InCuTeS(101) surface in I2_12_12_1, No. 24; HSE06, as a correction to r²SCAN+rVV10 (remark: from the mean of two faces 0.4 eV apart; about 0.3 eV less on a face of like energy); ionisation energy by HSE06 5.48 eV; electron affinity by HSE06 at the most stable face 4.47 eV
rhombohedral Bi2Se3(0001) surface in R-3m, No. 166; HSE06, as a correction to r²SCAN+rVV10; ionisation energy by HSE06 5.95 eV; electron affinity by HSE06 5.07 eV
CdY2S4 thiospinel(100) surface; HSE06, as a correction to r²SCAN+rVV10; ionisation energy by HSE06 6.29 eV; electron affinity by HSE06 4.19 eV
In6Ba4O13(100) surface in Iba2, No. 45; HSE06, as a correction to r²SCAN+rVV10; ionisation energy by HSE06 5.95 eV; electron affinity by HSE06 at the most stable face 4.32 eV
ordered Hg0.4Cd0.4Zn0.2Te(001) surface in I-4m2, No. 119; HSE06, as a correction to r²SCAN+rVV10; ionisation energy by HSE06 5.11 eV; electron affinity by HSE06 at the most stable face 4.13 eV
wurtzite CdTe(10-10) surface in P6_3mc, No. 186; HSE06, as a correction to r²SCAN+rVV10; ionisation energy by HSE06 5.77 eV; electron affinity by HSE06 4.16 eV [observed: CdTe (F-43m): electron affinity 4.28 eV (p-type); CdTe (phase not stated): ionisation energy 5.78 eV (p-type, quoted as hole affinity)]
monoclinic V2CoO6(001) surface; HSE06, as a correction to r²SCAN+rVV10; ionisation energy by HSE06 7.01 eV; electron affinity by HSE06 4.01 eV
Ca3Al2P4 in C2/c, (10-1) surface, atoms: as cut; HSE06, as a correction to r²SCAN+rVV10; ionisation energy by HSE06 3.87 eV; electron affinity by HSE06 1.98 eV
CuIn2PSe2 in I-4m2, (100) surface; HSE06, as a correction to r²SCAN+rVV10; ionisation energy by HSE06 5.34 eV; electron affinity by HSE06 4.38 eV
CuPt-ordered Ga0.5Al0.5As(11-20) surface in R3m, No. 160; HSE06, as a correction to r²SCAN+rVV10; ionisation energy by HSE06 5.53 eV; electron affinity by HSE06 at the most stable face 3.60 eV
Ga2Te3(010) surface in Cc, No. 9; HSE06, as a correction to r²SCAN+rVV10; ionisation energy by HSE06 5.06 eV; electron affinity by HSE06 3.76 eV
Bi2In4Se9 in P21/m, (101) surface; HSE06, as a correction to r²SCAN+rVV10; ionisation energy by HSE06 5.27 eV; electron affinity by HSE06 at the most stable face 3.52 eV